Within HSEsol, orthorhombic Ba2O9SrZr3 (space group Cmmm) is found to have a calculated smallest direct gap of 4.933 eV. Within PBE, tetragonal Ba2InNbO6 (barium indium niobate) (space group P4/mmm) ((001)-plane biaxial strain: -0.5%) is found to have a lattice strain perpendicular to the (001) planes of 0.385 %. B2 IrAl (space group Pm-3m) was studied in revPBE (remark: doubtful), where its density of states N(E) averaged over approximately E_F ± 0.2 eV equals 0.265 states/eV per atom. tetragonal HPSr2 (space group P4/mmm) was studied in PBE, where its formation energy per atom equals -0.82 eV/atom. orthorhombic Al2BN3 (space group Immm) was studied in PBEsol, where its density equals 4.003 g/cm3, its mean nearest-neighbour distance equals 1.865 Å, its unit-cell parameter a equals 2.708 Å, its length of lattice vector b equals 4.003 Å, its lattice constant c equals 8.174 Å and its ⟨d⟩ from the B site to its 6 NNs equals 1.887 Å. orthorhombic AgGa3 (space group Cmmm) was studied in PBE, where its density of states N(E) averaged over approximately E_F ± 0.2 eV equals 0.354 states/eV per atom and its Fermi-surface average of v_F equals 11.34 10⁵ m/s. Within PBEsol, WMo2Pt6 (space group C2/m) (-2.4% uniaxial strain along [001]) is found to have a density of states N(E) averaged over approximately E_F ± 0.2 eV of 0.553 states/eV per atom, a total energy per atom referenced to zero strain of 14.18 meV/atom and a uniaxial stress (+ tensile, − compressive) of -12.62 GPa. Within PBEsol, trigonal ordered Ge0.5Si0.5C (space group P3m1) ((0001)-plane biaxial strain: -1%) is found to have a lattice strain perpendicular to the (0001) planes of 0.219 %. h-boron nitride (-1.6% [1-100] uniaxial strain) was studied in HSEsol (remark: doubtful: the cell may not be fully relaxed), where its calculated energy band gap equals 4.82 eV. When unstrained BN (hexagonal, P63/mmc) is measured, the band gap is 5.97 eV (bulk). Within MACE-MPA-0 (machine-learned potential), tetragonal TiSiO4 (titanium orthosilicate) (space group I41md) (remark: without LO-TO splitting) is found to have a highest phonon wavenumber at q = 0 (without LO–TO splitting) of 859 cm^-1. Within MACE-MPA-0 (machine-learned potential), hexagonal CoFeSn2 (space group P6/mmm) is found to have an average volume per atom of 17.4 A^3/atom. rhombohedral PbSSeZn (space group R3m) was studied in PBE, where its formation energy per atom equals -0.48 eV/atom. trigonal C3N3NbTi5 (space group P3m1) was studied in MACE-MPA-0 (machine-learned potential), where its modulus of rigidity (Hill average) equals 184.8 GPa, its Young's modulus E in the Hill approximation equals 454.8 GPa, its single-crystal elastic constant C11 equals 540.4 GPa, its single-crystal elastic constant C12 equals 173.8 GPa, its single-crystal elastic constant C13 equals 159.0 GPa and its single-crystal elastic constant C33 equals 471.7 GPa. Within GW (G₀W₀@PBE), BaCl2 (space group P-62m) (-3% uniaxial strain along [0001]) is found to have a calculated energy band gap of 6.54 eV. monoclinic O6SnTiZn2 (space group C2/m) was studied in PBEsol (remark: doubtful), where its orientationally averaged effective hole mass (harmonic average) equals 0.946 m0. Within rev-vdW-DF2, Sb4Se3Te3 (space group P2/m) is found to have an average volume per atom of 30.9 A^3/atom. Within PBE, orthorhombic Co5Fe3 (space group Pmm2) (-0.75% [001] uniaxial strain) is found to have a unit-cell parameter a of 2.841 Å, a length of lattice vector b of 4.005 Å, a lattice constant c of 7.974 Å, a density of 8.459 g/cm3, a mean nearest-neighbour distance of 2.423 Å and a shortest Fe–X distance (X in the first shell) of 2.398 Å. monoclinic Cu2GaO4Sc (space group C2/m) was studied in SevenNet-l3i5+D3(BJ) (machine-learned potential), where its modulus of rigidity (Hill average) equals 46.05 GPa, its Young's modulus E in the Hill approximation equals 125.1 GPa, its Poisson's ratio (Voigt–Reuss–Hill average) equals 0.358, its polycrystalline longitudinal sound velocity equals 6.239 km/s, its transverse elastic wave velocity in the polycrystal equals 2.933 km/s and its Θ_D (elastic) equals 431.0 K. Within PBE, hexagonal Ca2Li3Ni (space group P63/mmc) is found to have a maximum site-projected spin moment of 0.000 μ_B. tetragonal hafnium(IV) oxide was studied in PBEsol (remark: without LO-TO splitting), where its highest phonon wavenumber at q = 0 (without LO–TO splitting) equals 674 cm^-1. In the lab, HfO2 (monoclinic, P21/c) shows a highest zone-centre phonon of 774 cm⁻¹ (highest Raman-active mode, Raman spectroscopy). Within PBEsol, thortveitite-type YPS ((001)-plane biaxial strain: +3%) is found to have an orientationally averaged effective hole mass (harmonic average) of 2.021 m0, a total energy per atom referenced to zero strain of 14.24 meV/atom and an average in-plane stress (σ_xx + σ_yy)/2 (tensile > 0) of 5.839 GPa. ZrWO5 (space group I4mm) was studied in LDA (remark: doubtful: it includes the strain energy of another functional's geometry), where its formation energy per atom equals -2.85 eV/atom. Within EAM (force field), orthorhombic Re7W (space group Pmmm) (-1.5% [100] uniaxial strain) is found to have a total energy per atom referenced to zero strain of 4.228 meV/atom and a uniaxial stress (+ tensile, − compressive) of -6.156 GPa. Within PBE, WC-type vanadium(III) nitride is found to have a density of 6.274 g/cm3, a mean nearest-neighbour distance of 2.062 Å, a unit-cell parameter a of 2.739 Å, a lattice constant c of 2.645 Å and a ⟨d⟩ from the V site to its 6 NNs of 2.062 Å. In experiments on VN (Fm-3m), the density is 6.1 g/cm³ (given as specific gravity). Within PBE, hexagonal CPb (space group P63/mmc) is found to have a density of states N(E) averaged over approximately E_F ± 0.2 eV of 0.472 states/eV per atom and a Fermi-surface average of v_F of 6.997 10⁵ m/s. trigonal CdPbTe2 (space group P3m1) was studied in PBEsol, where its electron effective mass equals 0.30 m0. orthorhombic SiO2 (silicon(IV) oxide) (space group Pna21) ((001)-plane biaxial strain: -3%) was studied in PBE, where its unit-cell parameter a equals 4.979 Å, its length of lattice vector b equals 6.897 Å, its lattice constant c equals 5.101 Å, its density equals 2.278 g/cm3, its mean nearest-neighbour distance equals 1.624 Å and its shortest Si–X distance (X in the first shell) equals 1.623 Å. Experimentally, unstrained SiO2 (hexagonal quartz-like) has a density of 2.65 g/cm³. Within PBE, 2H-metallic silver (remark: without LO-TO splitting) is found to have a highest phonon wavenumber at q = 0 (without LO–TO splitting) of 155 cm^-1. Within r2SCAN, orthorhombic CsGaMnO4 (space group Imm2) is found to have a magnetization M of 0.43 μB per atom. Within MACE-MPA-0 (machine-learned potential), cubic AgNbO6Sr2 (space group Fm-3m) (remark: without LO-TO splitting) is found to have a highest phonon wavenumber at q = 0 (without LO–TO splitting) of 746 cm^-1. orthorhombic AgBi2Cu2Ni3 (space group Pmm2) (-2.4% [010] uniaxial strain) was studied in PBE, where its longest Cu–neighbour distance in the first coordination sphere equals 2.951 Å and its average strain perpendicular to the loading direction equals 1.102 %. Within GFN1-xTB (tight binding), orthorhombic ordered W0.75Mo0.25S2 (space group Imm2) (-2% [100] uniaxial strain) is found to have an electron effective mass of 1.11 m0.